{"formula": "transition state of the gas-phase reaction Ru(dmpd)2 + SiH(NH2)3 → RuH(dmpd) + Si(NH2)3(CH(C(CH2)(CH3))2)", "case": "singlet path; second reactant: a molecular model of a hydride on nitride; surface modeled: silicon nitride; dmpd: 2,4-dimethylpentadienyl", "xc": "ωB97X-D3(BJ)", "remark": "another of the model's groups binds in the highest saddle, which may lie too low", "r(Ru–C) for the bond being broken [angstrom]": 2.29, "Mayer bond order for the Ru-C bond being cleaved": 0.62, "r(Si–H) for the bond being broken [angstrom]": 1.89, "Mayer bond order for the Si-H bond being cleaved": 0.39, "length of the forming Ru–H bond [angstrom]": 1.61, "Mayer bond order of the forming Ru-H bond": 0.54}